DFT results

compound & system & theory & remark & mean length of the bonds involved in the stretch [Å] & Cartesian IFC between the bonded atoms in the bond direction [eV/Å²] & relative weight of the specified vibration in the band [%] \\
\hline
amorphous SiO2 with 4.1 OH per nm² & band of the Hf-N stretch of N bonded to two C and Hf (mixed with the rock of CH3 bonded to C; the higher in wavenumber of 2 such; one mode per cell) at the reacting site before the step O-H* + (O)2Hf(NEtMe)2* → (O)3Hf(NEtMe)* + HNEtMe (earlier: Hf(NEtMe)4 binds at O-H and loses NEtMe as HNEtMe, then the grafted group loses NEtMe as HNEtMe to another O-H), 1.5 nm² cell & r²SCAN+rVV10 & one small patch, and a learned potential made the glass & 1.985 & 21.7 & 33 \\